* HfSiO4 (I41/amd), -1% uniaxial strain along [001]: GLLB-SC (remark: doubtful: the result may have an error that comes from the set-up or the analysis) electron effective mass 3.76 mₑ
* Hf₃NbSe₈ (P-6m2): M06-SX electronic density of states near the Fermi level (within about 0.4 eV) 0.183 states/eV per atom
* Pt₅Zn₃ (Cmmm): DFT-r2SCAN formation energy -0.49 eV per atom
* BaZnO₂ (P3₁21), ε_[0001] = -1%, uniaxial: WC calculated bandgap energy 2.51 eV